Simulation summary

| Crystal | Case | Theory | Remark | Oxygen-17 isotropic hyperfine coupling (HFC) [MHz] | ¹⁷O hyperfine coupling A_xx (smallest-magnitude principal value) [MHz] | ¹⁷O hyperfine principal value (intermediate in magnitude) [MHz] | Largest-magnitude principal value of the ¹⁷O hyperfine tensor [MHz] |
|---|---|---|---|---|---|---|---|
| InGaZnO4 in a low-density amorphous state at 5.24 g/cm³ | O atom (neighbours Ga at 1.80 Å (which has 3 O), Zn at 1.97 Å (4 O), Zn at 2.00 Å (4 O); 2.63 Å from the defect) at an O vacancy (charge +1; the missing O was bonded to 2 Ga and 1 Zn; nearest metals Ga at 1.8 Å, Ga at 1.8 Å, Zn at 2.2 Å, Ga at 3.2 Å and In at 3.4 Å) | r²SCAN | not checked against measurements; a learned potential made the glass; this form is never the stable one in HSE06 | -48.5 | -36.9 | -37.3 | -71.1 |